{"compound": "Mg₃Nb₆O₁₁ (magnesium niobium oxide)", "space_group": "P3̄m1, no. 164", "system": "Lu substitutional on Mg (6-fold site), 1 of 6 replaced", "method": "HSE06 hybrid DFT", "remark": "doubtful: it includes the strain energy of another functional's geometry", "substitution energy [eV]": -0.01}
{"compound": "B20 NiSi", "space_group": "P213", "system": "Hf substituting for Ni, 1 in 16", "method": "OFR2", "remark": "doubtful: it includes the strain energy of another functional's geometry", "substitution energy [eV]": 0.74}
{"compound": "In₇AlP₂Sb₆", "space_group": "Pm, no. 6", "system": "Se substitutional on P (next to 4 In), 1 of 4 replaced", "method": "MACE-MPA-0 (machine-learned potential)", "substitution energy [eV]": -0.54}
{"compound": "orthorhombic stannous sulfide", "space_group": "Pnma, no. 62", "system": "Re substitutional on Sn, 1 of 16 replaced", "method": "PET-OMat-S (machine-learned potential)", "substitution energy [eV]": 3.18}